Calculated properties

At the PBEsol (partly with r2SCAN force constants) + T-matrix and Boltzmann transport level, tungsten on the zinc site in ZnInGaO4 (zinc indium gallium oxide) in R3m (ordered model, charge +4, no free-carrier scattering, 1e20 defects/cm³, 300 K, relaxation-time approximation) (remark: the same calculation in r2SCAN missed its lab check on dopants that give free carriers; the defect's scattering is probably a little low; the real, disordered material conducts heat much less well) shows a frequency at which the cumulative κL reaches 50% of its total of 1.1 THz and a MFP below which phonons contribute 50% of the lattice thermal conductivity of 380 nm.